Simulation summary

Within r²SCAN, Pd₃Bi₂S₂ (palladium bismuth sulfide) (space group R-3m) is found to have a formation energy of -0.3 eV per atom.

Within GGA-PBE, K₂SrOsO₆ (potassium strontium osmium oxide) (space group P2₁/c) is found to have a formation energy of -1.7 eV per atom.